DFT results

Task: estimate the DFT (PBE) result for tetragonal YPt2Sn2 (I4/mmm, No. 139).
Answer: density of states within about 0.2 eV of the Fermi level 0.520 states/eV per atom